Computed values

[r2SCAN+rVV10] NbCu2AgSe4 (space group P-42m), at 300 kelvin: κ_lat (a axis) = 4.5 W/(m K), b-axis lattice thermal conductivity = 4.5 W/(m K), κ_lat (c axis) = 3.1 W/(m K)
[r²SCAN] beta-TaLi3O4, at 300 kelvin: κ_lat (a axis) = 2.9 W/(m K), b-axis lattice thermal conductivity = 2.9 W/(m K), κ_lat (c axis) = 3.1 W/(m K)
[r²SCAN] BiCaO2Cl (space group P2_1/m), at 300 kelvin: κ_lat (a axis) = 1.6 W/(m K), b-axis lattice thermal conductivity = 5.0 W/(m K), κ_lat (c axis) = 2.9 W/(m K)
[r²SCAN] D022 Al3Nb, at 600 kelvin (remark: metallic, and in good metals electrons carry most of the heat; the lattice part leaves out scattering by electrons, so may be too high): κ_lat (a axis) = 18 W/(m K), b-axis lattice thermal conductivity = 18 W/(m K), κ_lat (c axis) = 9.0 W/(m K)